{"compound": "Ir2Ni2Ti3", "space_group": "#12", "method": "r²SCAN", "electrons per atom (filled shells, Ti 3d)": 2.9, "band centre from the Fermi level (filled shells, Ti 3d) [eV]": -2.67, "electrons per atom (filled shells, Ni 3d)": 8.8, "band centre from the Fermi level (filled shells, Ni 3d) [eV]": -2.14, "electrons per atom (filled shells, Ir 5d)": 8.0, "band centre from the Fermi level (filled shells, Ir 5d) [eV]": -3.72}
{"compound": "Y4Ta2Ga3C3", "space_group": "C2/c", "method": "r²SCAN", "resistivity times mean free path along worst axis [×10⁻¹⁶ Ω m²]": 88.1}
{"compound": "Ca2CdF8Sr", "space_group": "#47", "method": "r2SCAN shifted to the HSE06 gap", "onset of direct absorption at 1 per μm [eV]": 7.85, "calculated onset above band gap [eV]": 0.54, "onset of direct absorption at 10 per μm [eV]": 8.12, "direct absorption at 589 nm [per μm]": 0.00, "efficiency of an ideal solar cell 0.5 μm thick by direct absorption [%]": 0.0}
{"compound": "As2LaNi2Sc", "space_group": "#164", "method": "r²SCAN", "reflectance (450 nm) [%]": 45, "reflectance (550 nm) [%]": 48, "reflectance (633 nm) [%]": 45, "reflectance (650 nm) [%]": 45}
{"compound": "PrAuBi2", "space_group": "P4/nmm", "method": "r2SCAN+rVV10", "remark": "metallic, and in good metals electrons carry most of the heat", "bulk over shear modulus": 2.91, "longitudinal sound speed [km/s]": 2.96, "transverse sound speed [km/s]": 1.43, "mean sound speed [km/s]": 1.61, "Debye temperature [K]": 160, "minimum lattice thermal conductivity [W/(m K)]": 0.36}
{"compound": "AlB2-type BaGa2", "method": "r²SCAN", "interband ε2 (0.5 eV)": 25, "interband ε2 (0.75 eV)": 22, "interband ε2 (1 eV)": 21, "interband ε2 (1.25 eV)": 29, "interband ε2 (1.5 eV)": 16, "interband ε2 (2 eV)": 5.0}
{"compound": "Zn3SiAs4", "space_group": "Pmn21", "method": "r²SCAN", "band centre from the Fermi level (filled shells, As 4p) [eV]": -2.38}
{"compound": "Ce6Mg23P", "space_group": "Fm-3m", "method": "r²SCAN", "states at the Fermi level [per eV per atom]": 0.60}
{"compound": "K3Nb2S11", "space_group": "C2/c", "method": "r2SCAN+rVV10", "electron density of states mass [m_e]": 4.4, "effective density of conduction states at 300 K [per cm³]": 2.3e+20, "distance to the next conduction band [eV]": 0.00, "hole mass [m_e]": 24, "hole density of states mass [m_e]": 8.3, "effective density of valence states at 300 K [per cm³]": 6.1e+20}
{"compound": "MgNNi2Pd", "space_group": "#123", "method": "r²SCAN", "remark": "metallic, and in good metals electrons carry most of the heat", "bulk over shear modulus": 2.57, "longitudinal sound speed [km/s]": 5.88, "transverse sound speed [km/s]": 2.98, "mean sound speed [km/s]": 3.34, "Debye temperature [K]": 439, "minimum lattice thermal conductivity [W/(m K)]": 1.3}
{"compound": "C2Hf4InTe", "space_group": "#187", "method": "r²SCAN", "wavelength (dip in reflectance) [nm]": 410, "reflectance (dip in reflectance) [%]": 36}
{"compound": "F6PSb", "space_group": "#6", "method": "r2SCAN+rVV10", "energy above hull [meV/atom]": 54, "cohesive energy [eV/atom]": 3.94, "density [g/cm³]": 3.42, "formation energy with spin-orbit coupling [eV/atom]": -2.478}